Calculated properties

* UIr2 (Fd-3m): DFT-r2SCAN shortest Ir–Ir distance 2.66 Å, U–Ir nearest-neighbor distance 3.12 Å
* Hf6MnAl2 (P-62m, No. 189): DFT-r2SCAN Al quadrupolar coupling constant C_Q (absolute value) 11.2 MHz, position of the highest-frequency peak in the aluminum NQR spectrum 3.37 MHz
* CaAuGa4 (Cmcm, No. 63): DFT-r2SCAN ρλ product along the least favorable axis 24.2 ×10⁻¹⁶ Ω m²
* K2Na2W3MoO12 (Amm2, No. 38): r2SCAN+U principal EFG component V_zz at the K site -0.11 ×10²¹ V/m², η_Q(K) 0.68, K quadrupolar coupling constant C_Q (absolute value) 0.166 MHz, position of the highest-frequency peak in the potassium NQR spectrum 0.089 MHz, principal EFG component V_zz at the Na site -0.10 ×10²¹ V/m², η_Q(Na) 0.38